HSE06-D3(BJ) on r²SCAN+rVV10 geometries gives one Se guest atom on a free-standing graphene sheet with a one-ring, six-atom pore whose 6 pore-edge carbons each hold one H (remark: r2SCAN+rVV10 missed the one such barrier measured; partly strain, at r2SCAN+rVV10's lattice constant) an ETS for permeation (relative to the free atom) of 0.50 eV.
RPBE-D3(0) on r²SCAN+rVV10 geometries predicts that one O atom on free-standing monolayer h-BN with a four-atom hole (one N and its three neighbours) whose 6 rim atoms are replaced by O (remark: r2SCAN+rVV10 missed the one such barrier measured; the top is that of leaving the landing site, not of the opening itself; changing places with one of the sheet's atoms may be far easier; partly strain, at r2SCAN+rVV10's lattice constant) has an ETS for permeation (relative to the free atom) of -0.06 eV, an energy at the through-sheet transition state with respect to half an O₂ molecule of 2.82 eV and an energy at the highest point of the path through the sheet, relative to an adatom on the pristine sheet of 1.55 eV.
rev-vdW-DF2 on r²SCAN+rVV10 geometries gives one Nb atom on free-standing monolayer h-BN with a 21.8° tilt boundary of pentagons and heptagons, with N-N bonds (remark: the same calculation in r2SCAN+rVV10 missed its lab check; the highest hop lies on one face, not in the crossing) an energy at the penetration transition state, referenced to the free atom of -0.25 eV and an energy change from an adatom on the pristine sheet to the transition state for crossing the sheet of 0.78 eV.